{"compound": "orthorhombic TiNiGe2(100) surface", "space_group": "Pmn2_1", "system": "7.7 Å slab", "method": "MACE-MPA-0 (machine-learned potential)", "γ_surf [J m⁻²]": 1.2}
{"compound": "monoclinic VMnB8(110) surface", "space_group": "P2/m", "system": "7.4 Å slab", "method": "GGA-PBE", "remark": "doubtful", "γ_surf [J m⁻²]": 2.1}
{"compound": "rhombohedral ZnGeCSe(11-20) surface", "space_group": "R3m", "system": "5.3 Å slab", "method": "PET-OMAD-S (machine-learned potential)", "γ_surf [J m⁻²]": 0.6}
{"compound": "zinc blende cadmium(II) selenide(110) surface", "system": "4.3 Å slab", "method": "r²SCAN", "γ_surf [J m⁻²]": 0.3}
{"compound": "rhombohedral AgAuSSe(11-20) surface", "space_group": "R3m", "system": "4.0 Å slab", "method": "PW91", "remark": "doubtful: it includes the strain energy of another functional's geometry", "γ_surf [J m⁻²]": 0.0}
{"compound": "monoclinic Pt2Pd3(100) surface", "space_group": "C2/m", "system": "12.1 Å slab", "method": "MACE-MPA-0 (machine-learned potential)", "γ_surf [J m⁻²]": 1.7}
{"compound": "In4GaPAs4", "space_group": "I-4m2", "system": "(100) surface, 6.3 Å film", "method": "MACE-MPA-0 (machine-learned potential)", "γ_surf [J m⁻²]": 0.5}
{"compound": "orthorhombic In2GaAsSb2(010) surface", "space_group": "Imm2", "system": "19.9 Å slab", "method": "MACE-MPA-0 (machine-learned potential)", "γ_surf [J m⁻²]": 0.4}
{"compound": "3C-metallic silver(110) surface", "system": "7.2 Å slab", "method": "GGA-PBE", "γ_surf [J m⁻²]": 0.9, "experiment": "Ag (Fm-3m): mean surface energy 1.14 J/m² (crystal-vapour)"}
{"compound": "PdS2", "space_group": "Pbca", "system": "(010) surface, 8.4 Å film", "method": "WC", "γ_surf [J m⁻²]": 0.7}
{"compound": "monoclinic Cr3Fe4(100) surface", "space_group": "C2/m", "system": "8.3 Å slab", "method": "SevenNet-0 (machine-learned potential)", "γ_surf [J m⁻²]": 2.4}
{"compound": "rutile germanium oxide(100) surface", "space_group": "P4_2/mnm", "system": "4.5 Å slab", "method": "r²SCAN", "remark": "doubtful: it includes the strain energy of another functional's geometry", "γ_surf [J m⁻²]": 1.2}
{"compound": "orthorhombic TiNbS4(100) surface", "space_group": "Cmmm", "system": "12.5 Å slab", "method": "GGA-PBE", "γ_surf [J m⁻²]": 0.4}
{"compound": "trigonal InAuNiSn(11-20) surface", "space_group": "P3m1", "system": "4.2 Å slab", "method": "GGA-PBE", "γ_surf [J m⁻²]": 0.8}
{"compound": "tetragonal SrNi2As2(101) surface", "space_group": "I4/mmm", "system": "3.8 Å slab", "method": "GGA-PBEsol", "γ_surf [J m⁻²]": 0.9}
{"compound": "hexagonal MnZnO2(11-20) surface", "space_group": "P-6m2", "system": "7.1 Å slab", "method": "MACE-MPA-0 (machine-learned potential)", "remark": "not the ground state", "γ_surf [J m⁻²]": 0.8}
{"compound": "PtAuSn8", "space_group": "C222", "system": "(100) surface, 9.7 Å film", "method": "r²SCAN", "remark": "doubtful: it includes the strain energy of another functional's geometry", "γ_surf [J m⁻²]": 0.6}
{"compound": "cubic Ti2MoAl(110) surface", "space_group": "Fm-3m", "system": "11.1 Å slab", "method": "DFT-LDA", "γ_surf [J m⁻²]": 2.4}
{"compound": "NiAs-type CrTe", "space_group": "P63/mmc", "system": "(10-10) surface, 14.3 Å film", "method": "CHGNet 0.3.0 (machine-learned potential)", "γ_surf [J m⁻²]": 0.2}
{"compound": "half-Heusler yttrium platinum antimonide(110) surface", "system": "9.2 Å slab", "method": "r²SCAN", "γ_surf [J m⁻²]": 1.2}
{"compound": "orthorhombic Ge3Si2C(100) surface", "space_group": "Imm2", "system": "3.6 Å slab", "method": "DFT-LDA", "γ_surf [J m⁻²]": 1.0}
{"compound": "rhombohedral barium fluorogermanate (BaGeF6)", "space_group": "R-3m", "system": "(11-20) slab, 3.7 Å slab", "method": "PBE+D3", "γ_surf [J m⁻²]": 0.4}
{"compound": "tetragonal Ga2AlNAs2(100) surface", "space_group": "I-4m2", "system": "3.7 Å slab", "method": "PET-MAD-S 1.6 (machine-learned potential)", "γ_surf [J m⁻²]": 0.5}
{"compound": "rhombohedral SrPbTe2(11-20) surface", "space_group": "R-3m", "system": "7.1 Å slab", "method": "GGA-PBE", "γ_surf [J m⁻²]": 0.5}